Within DFT-PBE, Si at the B position (Si_B) in beta-LuBO3 (1 of 6 replaced) is found to have a cell length a of 4.973 Å, a unit-cell parameter c of 16.20 Å, a doped-site bond distance d_avg, averaged over the 3 nearest neighbours of 1.648 Å and a relative variation of the volume per atom of 2.113 %.